Simulation summary

With transition-state theory on r2SCAN+rVV10 (no better than guessing on published processes), we obtain for the initial uptake of (2,4-dimethylpentadienyl)(ethylcyclopentadienyl)ruthenium after the inhibitor butanal (100 Pa; a layer with a one-molecule gap in each cell wherever it stays) on bare TiN(100) versus amorphous SiO2 with 4.1 OH per nm² (precursor at 10 Pa) (remark: this method missed its lab check on sticking probabilities; first steps on ideal surfaces, not a film's selectivity; one patch of a glass that a learned potential made; the slab has a lower form; this approach missed its lab check on selectivity; uptake on SiO2 is rough; uptake on TiN(100) may be too low) a log₁₀ of the uptake selectivity ratio, TiN(100) over SiO$_{2}$, at 250 °C of -38.2 and a log₁₀ of the uptake selectivity ratio, TiN(100) over SiO$_{2}$, at 350 °C of -33.1.